1. cluster of 6 Sn atoms on Mo(110) precovered with 0.5 ML of O at threefold sites in a (2×1) pattern: r2SCAN+rVV10 (remark: this method missed its lab check; reactions weren't searched for, so a lower one may exist) relative energy of the surface-bond-cleaving geometry versus the lowest-lying intact geometry -1.86 eV
2. low-cristobalite SiO2 (101) facet terminated by single silanols at 4.9/nm², surface O atom (bonded to Si, and to Sb of the adsorbate; 0.4 Å below the adsorbate-free surface's top heavy atom) beside the adsorbed product of the step O-Sb(NMe2)2* + H → O-Sb(NMe2)(NMeCH2)* + H2 (earlier: Sb(NMe2)3 binds at O-H and loses NMe2 as HNMe2), adsorbate coverage of 0.61 per nm²: PBEsol ΔSCF on r2SCAN+rVV10 geometries (remark: its lab check passed, but had no case like this; the product may have lower forms; less sure, as electrons probably drifted into a level that the hole pulls down) O 1s binding energy (referenced to the vacuum level of the adsorbate-free surface, calibrated to one measured line) 536.87 eV, EB(O 1s) − EB(substrate O 1s) -1.07 eV
3. 4H-silicon carbide (space group P63mc), Mg–Ga defect pair (MgSi–GaSi), 4H polytype, charge -1, Cs symmetry, local vibrational mode: the 2nd highest of 3, mostly of atoms other than the defect's Mg, in a phonon gap: PBEsol at r2SCAN's lattice (remark: its lab check passed, but had no case like this; the ground state's spin is unsure) mode frequency (harmonic) 665 1/cm
4. Na2Si2O5 in the amorphous state, one He atom, at one cell's bottleneck, in a ring of 2 Na, 4 Si and 6 O atoms, centred 1.56 Å from the nearest atom of the undisturbed glass, closest contact He to Na 2.22 Å: r2SCAN+rVV10 (remark: not checked against measurements; a learned potential made the glass; bonds of the glass change) Ea for permeation (highest transition state on the easiest route through the glass vs. the free gas) 0.66 eV, migration energy Em (deepest site to the peak of the lowest-barrier path across the glass) 0.68 eV, ΔE_ZPE for the barrier to permeation 0.05 eV
5. m-hafnium oxide, Si–Lu defect pair (SiHf–LuHf), charge 0, spin 1/2, about C1 symmetry, nucleus: O with 1 Si at 1.74 Å, 1 Hf at 2.24 Å and 1 Lu at 2.85 Å, 2.12 Å from the atom with the most spin: r2SCAN on HSE06 geometries (remark: a lower, rearranged state exists; in a test radical the isotropic part was over 25% off the all-electron value) ¹⁷O isotropic hyperfine coupling constant -88.5 MHz, anisotropic ¹⁷O hyperfine coupling constant b (A∥ = a + 2b) -75.1 MHz
6. reaction Ru(cymene)(chd)* → Ru(cyclo[CH2CHCHCHCHCH])(cymene)* + H* on Ru(10-15) precovered with 0.6 cymene per nm², 1.69 nm² cell, chd: 1,3-cyclohexadiene, cymene: p-cymene: optB88-vdW//rev-vdW-DF2 (remark: the same calculation in rev-vdW-DF2 missed its lab check on clean surfaces' barriers; an adsorbate's ring lies on the surface, and has nearly left its metal; it may split as it lands; the barrier may be far too high, as the path may not begin at the reactant's lowest pose; the layer rearranges into a higher form than its reference, and a lower one may exist; the search may have missed a lower arrangement of the layer) Ea from the adsorbed reactant 0.66 eV
7. hydrogenated amorphous SiC with 42 atomic percent hydrogen (simulated as Si40C44H60), reaction Si-CH3 + CH3OH → Si-OCH3 + CH4 of one molecule with one Si-CH3 bond, one Si–C bond (1.85 Å, chosen for a low saddle-point energy), Si under attack 4-fold coordinated by C, leaving C shared by 3 H and 1 Si at 105°, 111° and 116° to the bond: r2SCAN+rVV10 (remark: not checked against measurements; the glass is a bond-switching model) reactant complex energy with respect to the isolated molecule and the empty glass 0.09 eV
8. the reaction BH3* → BH2* + H* on Ir(111) precovered with 1.9 acac per nm², 1.61 nm² cell, acac: acetylacetonate: rev-vdW-DF2 (remark: this method missed its lab check on clean surfaces' barriers; any barrier to entering the layer is left out; the saddle is mainly another motion than the bond's breaking; further bonds break past the saddle) apparent activation barrier, referenced to the gas-phase reactant -2.62 eV
9. the reaction Si3H8* → SiH3SiH2SiH2* + H* on Ni-terminated δ-Ni2Si(100) (axes b < a < c) precovered with 2.9 PF3 per nm², 1.05 nm² cell: harmonic transition-state theory on r2SCAN+rVV10//rev-vdW-DF2 (remark: the same calculation in rev-vdW-DF2 missed its lab check on clean surfaces' barriers; the layer rearranges into a higher form than its reference, and a lower one may exist) base-10 logarithm of the reaction probability per incident gas molecule at 300 °C, if not blocked by the layer 0.0
10. F-doped InGaZnO4 (R3m, 1% of O sites, 4.9×10²⁰ cm⁻³), Ga and Zn on distinct layers, neutral supercell dopants, site coordinated by 1 Ga + 3 Zn, host r2SCAN lattice constants, 3m site symmetry, SOC neglected: r²SCAN (remark: not checked against measurements; another form is close in energy, and other methods may prefer it) EF relative to the CB edge (undoped host, rigid bands, equal number of added electrons) 0.788 eV, g(EF) of the undoped host in the rigid-band model at equal electron concentration 1.1e+21 per eV per cm³
11. a-In-Zn-O (cation ratio In:Zn = 1:5), O atom (bonded to 1 In and 3 Zn; 2.86 Å from the defect) at an O vacancy holding two H (charge +2; as one H on metal and a hydroxyl; the missing O was bonded to 2 In and 2 Zn; nearest metals Zn at 1.8 Å, In at 2.4 Å, In at 2.4 Å, Zn at 2.8 Å and Zn at 3.6 Å): LAK on r2SCAN geometries (remark: such values missed their lab check; a learned potential made the glass) C_Q (e²qQ/h) of ¹⁷O -2.88 MHz
12. surface-chlorinated rutile-type TiO2(110) with Cl areal densities of 2.6 nm⁻² (terminal) and 2.6 nm⁻² (bridging), etch step *TiCl2 + HCl(g) → *TiCl2-Cl + H (on 1 O), where Cl is shared with Ti (HCl splitting its H-Cl bond), initial bond lengths of one Ti at the site: Ti–O 1.83, 1.84, 1.96, 2.01 Å and Ti–Cl 2.47, 2.50 Å, 1.15 nm² cell: ωB97M-V//r2SCAN+rVV10 (remark: not checked against measurements; a higher saddle may lie on the way; includes the strain of a crowded layer; other bonds change too; sensitive to the slab's thickness; the product isn't quite the equation's; the saddle covers only a later part of the step; the saddle covers only part of the step) reverse barrier 1.00 eV